DFT results

tetragonal BaO6RuSrTi (I-4m2) by PBE -> density of states within about 0.4 eV of the Fermi energy 0.286 states/eV per atom, spin polarization near E_F -52.98 %, max. atomic spin moment m_s 1.061 μB
tetragonal hafnium titanate (HfTiO4) (P-4m2) by PBEsol -> volume 10.2 Å3/atom
orthorhombic VWO5 (vanadium tungsten oxide) (Amm2) by LAK (remark: doubtful: it includes the strain energy of another functional's geometry) -> E_f -2.44 eV per atom
trigonal Cd2Hg2S3Se (P3m1), -1.5% equibiaxial strain in (11-20), other strain components zero by LDA -> energy relative to the unstrained structure 5.063 meV/atom, mean in-plane normal stress in the tension-positive convention -2.184 GPa